Simulation summary

## NiPtF6 (space group R-3), -0.75% biaxial strain in the (10-10) plane
r²SCAN+rVV10 results
max. atomic spin moment m$_s$: 1.730 μB
ΔE vs. the undeformed cell: 0.436 meV/atom
average in-plane stress (tensile positive): -0.793 GPa

## Sn$_2$As$_2$STe$_4$ (space group P-3m1)
rVV10 results
lowest Γ-point phonon frequency excluding acoustic modes (imaginary reported as negative): -47.69 cm⁻¹

## cubic Ti3AuN (space group No. 221), biaxial ε∥ = +1%, (001) plane
r²SCAN+D3(BJ)-ATM results
atomic volume: 14.0 Å3/atom

## Cd$_3$PbSTe$_3$ (space group P3m1)
HSE06 results
atomic volume: 35.2 Å3/atom